| Compound | System | Functional | Remark | Result |
|---|---|---|---|---|
| aqueous cleavage of the Zn-O bond of Zn(OH)(H2O)2-OZn(OH)(H2O)2 (a cluster model of an oxide of In, Ga, Zn or Sn, such as IGZO or ITO) by two HF | 3 additional explicit water molecules, 1 M pre-associated etchant, alternative to the lowest pathway found, incoming group binds to the metal first | ωB97M-V/SMD//B3LYP-D4 | this method missed its lab check; the metal has fewer neighbors than in many solids, so may react far more easily than its film; the metal may hold too few waters; ωB97M-V's barriers on metals are below measured ones; forms with a further bridge, which can be much lower, were left out | Gibbs energy of activation at 25 °C taken as the largest increase from the reactants or any preceding minimum 45.1 kJ/mol |
| aqueous cleavage of the Si-N bond of Si(NH2)(OH)2-NH2 (a cluster model of silicon nitride) by the HO2⁻ anion with its O-O bond intact | 3 additional explicit H₂O, etchant at 1 mol L⁻¹, associative reaction path | ωB97M-V/C-PCM//B3LYP-D4 | this method missed its lab check; ωB97M-V's Si-N barriers are far below those from measured etch rates | Gibbs energy of activation at 25 °C taken as the largest increase from the reactants or any preceding minimum 31.0 kJ/mol; decadic logarithm of the Eyring–Polanyi rate per bond in s⁻¹ at 25 °C with etchant at 1 mol dm⁻³ 7.4 |